First-principles data

formula	space group	case	theory	remark	result
L10 NiPd(110) slab	-	t_film = 5.8 Å	DFT-PBE	-	electron work function 4.90 eV
trigonal HfZrTiN₃	#156	neutral Zr-site vacancy, 24-atom simulation cell, with respect to the elemental phases	WC	doubtful: it includes the strain energy of another functional's geometry	formation energy E_f 3.17 eV
cubic ordered Na₀.₇₅Li₀.₂₅H	#221	-	PW91	-	ΔEf -0.22 eV per atom
InAl4P5	R3m	(11-20) surface, 5.9 Å film	PET-OMAD-S+D3(BJ) (machine-learned potential)	-	γ_surf 1.23 J/m^2
monoclinic InSn(010) slab	#12	t_film = 5.7 Å	PET-OMat-S (machine-learned potential)	-	γ_surf 0.29 J/m^2
trigonal palladium thiophosphate	#164	Sn incorporated on the P sublattice, 1 of 4 replaced	r2SCAN+D3(BJ)	-	unit-cell edge length a 6.894 angstrom; lattice parameter c 7.267 angstrom; avg. dopant–NN distance (4 neighbors) 2.423 angstrom; ΔV_atom/V_atom 1.290 %
rhombohedral HfZrCN	#160	neutral Hf-site vacancy, 28 atoms/cell	DFT (r2SCAN)	-	DOS near EF (about ±0.4 eV) 0.152 states/eV per atom
B2 ruthenium monoaluminide	-	neutral C interstitial defect, 32 atoms/cell	DFT (r2SCAN)	-	maximum host-atom displacement Δr_max 0.429 angstrom
hexagonal Zr₅AuSn₃	#193	-	r2SCAN+rVV10+SOC	-	cell volume per atom 21.6 Å3/atom
monoclinic MoSSe	#8	atomically thin sheet, 2-layer-thick film	rev-vdW-DF2	doubtful	CBM depth below vacuum 4.37 eV
orthorhombic ordered Ga₀.₄Al₀.₆P₀.₄As₀.₆(100) slab	#44	t_film = 8.0 Å	r2SCAN+D3(BJ)	-	ionization potential (IP) 5.65 eV
monoclinic ordered ThNBr₀.₅Cl₀.₅	#11	S incorporated on the Br sublattice, 1 of 4 replaced	DFT (r2SCAN)	-	net spin magnetic moment per cell 1 Bohr magnetons; largest local spin magnetic moment μ_spin 0.416 Bohr magnetons